Computed values

compound; symmetry; system; theory; result
SnZrSe4; -; nanosheet; r²SCAN; ionization potential 6.34 eV
bismuth orthosilicate; I-43d; Pt-on-Bi substitution, 1 in 8; r²SCAN; substitution energy 4.52 eV